DFT results

With DFT-r2SCAN, we obtain for Mg5NiIn in P4/mmm a volume of 20.3 Å³ per atom.
With PET-OMat-S (machine-learned potential), we obtain for orthorhombic MoTi<sub>3</sub>NiSi<sub>7</sub> in No. 25 a lowest optical phonon at the zone centre (negative if imaginary) of -100.9 cm⁻¹.
With r2SCAN+D3(BJ)+SOC, we obtain for A15 V<sub>3</sub>Pd in No. 223 a density of states within about 0.2 eV of the Fermi level of 1.486 states/eV per atom.
With DFT-PBEsol, we obtain for tetragonal NbVF<sub>6</sub> in No. 139 ((110)-plane biaxial strain: +1%) a strain normal to the (110) plane of -0.142 %.
Calculations on trigonal RaP<sub>2</sub>O<sub>6</sub> in No. 162 with DFT-r2SCAN yield an energy of formation of -2.47 eV per atom.
Calculations on monoclinic SbInO<sub>3</sub> in No. 8 with DFT-r2SCAN yield a median energy of the optical transitions of 7.263 eV.
Calculations on Magnéli phase W<sub>10</sub>O<sub>29</sub> (sheared by +1.2% between the [001] and [010] axes) with DFT-PBEsol yield a calculated band gap of 0.00 eV.
With PBEsol+D3(BJ), we obtain for rhombohedral CaS<sub>2</sub>C<sub>2</sub>O<sub>6</sub>H<sub>6</sub> in No. 148 (remark: doubtful) a hole mass (harmonic mean over directions) of 6.551 m_e.